* Pb₂Ag₅O₆ [No. 162], As atom occupying a Pb lattice site (AsPb), 25% As: r²SCAN electronic density of states near the Fermi level (within about 0.4 eV) 0.061 states/eV per atom
* Co₈ZrSc₃ [No. 160], neutral Sc vacancy (VSc) (next to 12 Co, 3 Sc and 1 Zr), 36-atom cell: GGA-PBEsol (remark: doubtful: the cells may be in different spin or electronic states, so their differences needn't come from the stated change) electronic density of states near the Fermi level (within about 0.4 eV) 1.304 states/eV per atom
* Al₄GaAg₂ [No. 166], (112̄0) slab, 6.0 Å film: HSE calculated E_g 0.00 eV
* Ga₃Ni₂Ru [No. 123], (1 1 0) slab, 8.5 Å film: r²SCAN nearest-neighbor distance averaged over all atoms 2.465 Å, film thickness (nucleus to nucleus) 6.589 Å, shortest nearest-neighbor distance 2.386 Å
* scheelite-type BaWO4 [I41/a], Bi substituting for W, 1 in 4: mBEEF net μ_spin per cell 1 Bohr magnetons, maximum spin magnetic moment on a single atom 0.306 Bohr magnetons
* Sr₆AsPSb₂ [No. 25]: HLE17 m_e* 0.62 m_e
* Zr6PtPd [I4/mmm], (100) surface, 7.0 Å film: r²SCAN+D3(BJ)-ATM work function 3.85 eV
* B1 PbS, Se atom occupying a Pb lattice site (SePb), 1 in 16: r²SCAN calculated occupied-unoccupied gap 0.159 eV